r2SCAN with semicore states run on amorphous ternary oxide containing gallium and zinc in a mole ratio of 2 to 1, Ga atom (bonded to 4 O at 1.79 to 1.86 Å), quenched structure 8, no defects (remark: such values missed their lab check; a learned potential made the glass) finished: ⁷¹Ga quadrupole coupling constant (C_Q) = 16.7 MHz
LAK on r2SCAN geometries run on amorphous ternary oxide containing gallium and zinc in a mole ratio of 1 to 5, Ga atom (bonded to 4 O at 1.80 to 1.92 Å), quenched structure 3, no defects (remark: such values missed their lab check; a learned potential made the glass) finished: ⁷¹Ga quadrupole coupling constant (C_Q) = 12.5 MHz
HSE06 on r2SCAN geometries run on amorphous ternary oxide containing gallium and zinc in a mole ratio of 5 to 1, Ga atom (bonded to 5 O; 3.59 Å from the defect) at an O vacancy holding two H (charge 0; as two H on metals; the missing O was bonded to 3 Ga; nearest metals Ga at 1.9 Å, Ga at 2.1 Å, Ga at 2.6 Å, Ga at 3.0 Å and Ga at 3.4 Å) (remark: such values missed their lab check; a learned potential made the glass) finished: ⁷¹Ga quadrupole coupling constant (C_Q) = 20.0 MHz
LAK on r2SCAN geometries run on amorphous ternary oxide containing indium and gallium in a mole ratio of 1 to 2, Ga atom (bonded to 4 O at 1.82 to 1.92 Å) (the lower in coupling of 2 such), quenched structure 6, no defects (remark: such values missed their lab check; a learned potential made the glass) finished: ⁷¹Ga quadrupole coupling constant (C_Q) = 10.2 MHz
LAK on r2SCAN geometries run on amorphous indium gallium zinc oxide with an atomic ratio of In:Ga:Zn = 2:1:2, Ga atom (bonded to 4 O; 3.86 Å from the defect) at interstitial H (charge +1; as a hydroxyl; nearest metals Zn at 2.5 Å, Zn at 2.5 Å, Ga at 2.5 Å, In at 2.7 Å and In at 3.2 Å) (remark: such values missed their lab check; a learned potential made the glass) finished: ⁷¹Ga quadrupole coupling constant (C_Q) = 9.4 MHz
LAK on r2SCAN geometries run on a-Ga2O3, Ga atom (neighbours O at 1.83, 1.83 and 1.94 Å; H at 1.58 Å; nearest metal Ga at 3.05 Å; 1.58 Å from the defect) at an O vacancy holding one H (charge +1; as H on metal; the missing O was bonded to 3 Ga; nearest metals Ga at 1.9 Å, Ga at 2.2 Å, Ga at 2.6 Å, Ga at 2.7 Å and Ga at 2.9 Å) (remark: such values missed their lab check; a learned potential made the glass; the sign means little, as η is near 1) finished: ⁷¹Ga quadrupole coupling constant (C_Q) = -26.5 MHz, EFG tensor asymmetry = 0.91
LAK on r2SCAN geometries run on amorphous ternary oxide containing indium and gallium in a mole ratio of 1 to 5, Ga atom (bonded to 4 O at 1.80 to 1.86 Å), quenched structure 8, no defects (remark: such values missed their lab check; a learned potential made the glass) finished: ⁷¹Ga quadrupole coupling constant (C_Q) = 19.8 MHz
DFT (r2SCAN) run on amorphous indium gallium zinc oxide with an atomic ratio of In:Ga:Zn = 5:1:3, Ga atom (bonded to 5 O; 3.48 Å from the defect) at an O vacancy holding two H (charge 0; as two H on metals; the missing O was bonded to 2 In and 2 Zn; nearest metals In at 2.1 Å, Zn at 2.3 Å, In at 2.4 Å, Zn at 2.6 Å and Zn at 3.7 Å) (remark: such values missed their lab check; a learned potential made the glass) finished: ⁷¹Ga quadrupole coupling constant (C_Q) = 9.1 MHz, EFG tensor asymmetry = 0.85
HSE06 on r2SCAN geometries run on amorphous ternary oxide containing gallium and zinc in a mole ratio of 1 to 2, Ga atom (bonded to 4 O; 2.37 Å from the defect) at an O vacancy (charge 0; the missing O was bonded to 2 Ga and 1 Zn; nearest metals Zn at 1.5 Å, Ga at 1.9 Å, Ga at 2.4 Å, Zn at 3.2 Å and Zn at 3.4 Å) (remark: such values missed their lab check; a learned potential made the glass) finished: ⁷¹Ga quadrupole coupling constant (C_Q) = 20.8 MHz
LAK on r2SCAN geometries run on amorphous InGaZnO4 cooled from the melt at 3 K/ps, Ga atom (bonded to 4 O at 1.81 to 1.93 Å), quenched structure 6, no defects (remark: such values missed their lab check; a learned potential made the glass) finished: ⁷¹Ga quadrupole coupling constant (C_Q) = -22.7 MHz
LAK on r2SCAN geometries run on amorphous indium gallium zinc oxide with an atomic ratio of In:Ga:Zn = 3:2:1, Ga atom (bonded to 5 O; 3.38 Å from the defect) at an O vacancy (charge +2; the missing O was bonded to 3 In and 1 Zn; nearest metals In at 2.3 Å, In at 2.3 Å, Zn at 2.5 Å, In at 2.5 Å and Ga at 3.4 Å) (remark: such values missed their lab check; a learned potential made the glass; includes a lasting rearrangement of the glass) finished: ⁷¹Ga quadrupole coupling constant (C_Q) = -12.8 MHz
HSE06 on r2SCAN geometries run on amorphous In-Ga-Zn oxide (In:Ga:Zn = 1:3:6), Ga atom (bonded to 5 O; 3.73 Å from the defect) at an O vacancy with one H 4.0 Å away (charge -1; as H on metal; the missing O was bonded to 2 Ga and 2 Zn; the metals nearest to the vacant site are Ga at 1.3 Å, Zn at 1.8 Å, Zn at 2.0 Å, Zn at 3.1 Å and Ga at 3.6 Å) (remark: such values missed their lab check; a learned potential made the glass; metals trap two of the electrons, and in HSE06 such forms are almost never as stable as charge +1; includes a lasting rearrangement of the glass) finished: ⁷¹Ga quadrupole coupling constant (C_Q) = 8.6 MHz